Computed values

Calculations on orthorhombic ZrZnInGa (Pmmm, orthorhombic) with r2SCAN meta-GGA yield an average imaginary part of the interband relative permittivity (800–2500 nm) of 12.
Calculations on orthorhombic MgNbZnIn (Pmmm, orthorhombic) with r2SCAN meta-GGA yield an average imaginary part of the interband relative permittivity (800–2500 nm) of 14.
Calculations on Sc2RhGe (P21/m) with r2SCAN meta-GGA yield an average imaginary part of the interband relative permittivity (800–2500 nm) of 26.
Calculations on orthorhombic Zr2CuAg (Pmma, orthorhombic) with r2SCAN meta-GGA yield an average imaginary part of the interband relative permittivity (800–2500 nm) of 18.
Calculations on tetragonal YCu4Al8 (I4/mmm, tetragonal) with r2SCAN meta-GGA yield an average imaginary part of the interband relative permittivity (800–2500 nm) of 58.
Calculations on tetragonal Nb4Ru5In (P4/mmm, tetragonal) with r2SCAN meta-GGA yield an average imaginary part of the interband relative permittivity (800–2500 nm) of 39.
Calculations on orthorhombic CaLaIr (Pnma, orthorhombic) with r2SCAN meta-GGA yield an average imaginary part of the interband relative permittivity (800–2500 nm) of 30.
Calculations on EuIr2B2 (Fddd) with r2SCAN meta-GGA yield an average imaginary part of the interband relative permittivity (800–2500 nm) of 27.
Calculations on tetragonal NbIr4Zn3 (P4/mmm, tetragonal) with r2SCAN meta-GGA yield an average imaginary part of the interband relative permittivity (800–2500 nm) of 18.
Calculations on tetragonal FeNiAs (P4/nmm, tetragonal) with r2SCAN meta-GGA yield an average imaginary part of the interband relative permittivity (800–2500 nm) of 22.
Calculations on hexagonal SrRh6SiSb3 (P-6m2, hexagonal) with r2SCAN meta-GGA yield an average imaginary part of the interband relative permittivity (800–2500 nm) of 27.
Calculations on tetragonal Ta3Nb4W (P4/mmm, tetragonal) with r2SCAN meta-GGA yield an average imaginary part of the interband relative permittivity (800–2500 nm) of 11.
Calculations on tetragonal LaPd2BiSb (P4/nmm, tetragonal) with r2SCAN meta-GGA yield an average imaginary part of the interband relative permittivity (800–2500 nm) of 30.
Calculations on tetragonal Hf2CuAu (P4mm, tetragonal) with r2SCAN meta-GGA yield an average imaginary part of the interband relative permittivity (800–2500 nm) of 14.
With r2SCAN meta-GGA, we obtain for tetragonal VMnFe2 (P4/mmm, tetragonal) an average imaginary part of the interband relative permittivity (800–2500 nm) of 44.
Calculations on Y6Ge2SbS3 (C2/m) with r2SCAN meta-GGA yield an average imaginary part of the interband relative permittivity (800–2500 nm) of 5.9.
Calculations on Zr2NiRh5 (Pbam) with r2SCAN meta-GGA yield an average imaginary part of the interband relative permittivity (800–2500 nm) of 43.
Calculations on tetragonal Ca3MgSn12 (P4/mmm, tetragonal) with r2SCAN meta-GGA yield an average imaginary part of the interband relative permittivity (800–2500 nm) of 106.
Calculations on hexagonal FeAu5 (P-62m, hexagonal) with r2SCAN meta-GGA yield an average imaginary part of the interband relative permittivity (800–2500 nm) of 27.
With r2SCAN meta-GGA, we obtain for monoclinic Ti4W2C3P3 (C2/c, monoclinic) an average imaginary part of the interband relative permittivity (800–2500 nm) of 35.
With r2SCAN meta-GGA, we obtain for FePd (P4/nmm) an average imaginary part of the interband relative permittivity (800–2500 nm) of 36.
With r2SCAN meta-GGA, we obtain for Ba2In4Sn3Ge (P-4m2) an average imaginary part of the interband relative permittivity (800–2500 nm) of 21.
With r2SCAN meta-GGA, we obtain for orthorhombic ZrPd5Au6 (Immm, orthorhombic) an average imaginary part of the interband relative permittivity (800–2500 nm) of 41.
With r2SCAN meta-GGA, we obtain for tetragonal ScZr2Zn5 (I4/mmm, tetragonal) an average imaginary part of the interband relative permittivity (800–2500 nm) of 33.
Calculations on La4IrTe2Se (P2/m) with r²SCAN+rVV10 yield an average imaginary part of the interband relative permittivity (800–2500 nm) of 11.
With r2SCAN meta-GGA, we obtain for orthorhombic Hf2BC (Cmcm, orthorhombic) an average imaginary part of the interband relative permittivity (800–2500 nm) of 12.
Calculations on hexagonal HfPdSn (P63mc, hexagonal) with r2SCAN meta-GGA yield an average imaginary part of the interband relative permittivity (800–2500 nm) of 15.
With r2SCAN meta-GGA, we obtain for tetragonal FeRhPdPt (I-4m2, tetragonal) an average imaginary part of the interband relative permittivity (800–2500 nm) of 47.
With r2SCAN meta-GGA, we obtain for orthorhombic ScB2C (Pbam, orthorhombic) an average imaginary part of the interband relative permittivity (800–2500 nm) of 18.
Calculations on hexagonal Sc6RuBi2 (P-62m, hexagonal) with r2SCAN meta-GGA yield an average imaginary part of the interband relative permittivity (800–2500 nm) of 31.
Calculations on orthorhombic LaNiCu2 (Cmcm, orthorhombic) with r2SCAN meta-GGA yield an average imaginary part of the interband relative permittivity (800–2500 nm) of 35.
Calculations on tetragonal Cu4Zn (I4/m, tetragonal) with r2SCAN meta-GGA yield an average imaginary part of the interband relative permittivity (800–2500 nm) of 0.88.